{"formula": "zincblende indium monoarsenide", "sg": "F-43m, #216", "case": "C substitutional on As, net charge -1 e", "xc": "r2SCAN meta-GGA", "remark": "the host's gap nearly or wholly closes in this functional", "stretching force constant between C and In (the 4 nearest In) [eV/Å²]": 6.5}